Simulation summary

Calculations on the transition state of the gas-phase protolysis Ru(CH3)Cp(CO)2 + CH3OH → Ru(CH3O)Cp(CO)2 + CH4 (reaction path with spin multiplicity 1) with ωB97X-D3(BJ) yield a H-C distance (forming bond) of 1.30 Å and a H-C Mayer bond order (forming bond) of 0.56.